Task: estimate the Boltzmann equation in r²SCAN result for CuSi2O5 in Pnma (temperature: 300) (remark: without scattering by spins).
Answer: directionally averaged lattice thermal conductivity κ_L at 300 K from the r2SCAN phonon BTE 6.60 W m⁻¹ K⁻¹, lattice thermal conductivity along the least conductive direction at 300 K (r2SCAN) 1.99 W m⁻¹ K⁻¹ and ratio of the largest to the smallest principal lattice thermal conductivity at 300 K calculated with r2SCAN 6.7

Q: What does Boltzmann equation in r²SCAN+rVV10 give for tetragonal Be₂Si₂C₃ in I4̄m2 (temperature: 300, grain: 20)?
A: The directionally averaged lattice thermal conductivity κ_L at 300 K from the r2SCAN phonon BTE is 70.85 W m⁻¹ K⁻¹, the κ_lat along the lowest-conductivity axis (T = 300 K, BTE, r²SCAN) is 54.93 W m⁻¹ K⁻¹, the ratio of maximum to minimum directional lattice thermal conductivity at 300 K from the Boltzmann transport equation with the r2SCAN functional is 1.43, the mean relative phonon linewidth at 300 K (BTE, r2SCAN) is 0.54 %, the ratio of coherence conductivity κ_c to total lattice thermal conductivity κ_L at 300 K (BTE with the r2SCAN functional) is 0.33 % and the average lattice thermal conductivity at 300 K for a grain size of 20 nm (r2SCAN+rVV10) is 16.72 W m⁻¹ K⁻¹.